Simulation summary

rev-vdW-DF2 predicts that Mg$_4$ZnCdO$_6$ (C2/m) (remark: doubtful: it includes the strain energy of another functional's geometry) has an energy of mixing from Mg2CdO3 and Mg2ZnO3 in the P-3m1 structure of 18.83 meV/atom.